Computed values

formula; symmetry; functional; minimum first-shell distance around Nb [Å]; longest Nb bond length in the first coordination shell [Å]
KTlCu4Nb2S8; Pm; DFT-r2SCAN; 2.282; 2.332
Ba2CaNbO6; C2/m, monoclinic; DFT-r2SCAN; 1.987; 1.988
NbMoSi4; C2/m; DFT-r2SCAN; 2.669; 2.673
Mg3Nb2O8; C2/m; DFT-HSE06; 1.829; 1.910
CuNbO3; C2/m, monoclinic; DFT-HSE06; 1.774; 2.223
Nb10SnPb; C2/m; DFT-r2SCAN; 2.828; 3.526
TaNbV3; Cm, monoclinic; DFT-r2SCAN; 2.656; 3.246